Simulation summary

PET-OMAD-S (machine-learned potential) gives Heusler CuAuZn₂ (remark: doubtful: the cell and its end members may not have kept one structure) a ΔE_mix vs. Pm-3m CuZn and Pm-3m AuZn of 5.233 meV atom⁻¹.

In experiments on MgO (Fm-3m), the mean surface energy is 1 J/m² (298 K, in vacuum). PBE gives the (110) surface of magnesium monoxide (MgO) (9.0 Å thick film) a surface energy σ of 2.16 J m⁻².

rigid-ion Morse (force field) predicts that Sn₂GeSiO₈ [Pm] has a volume per atom of 10.4 Å^3/atom.

r2SCAN predicts that the (001) surface of PdSeS [P2₁/c] (5.6 Å thick film) has a workfunction of 5.11 eV.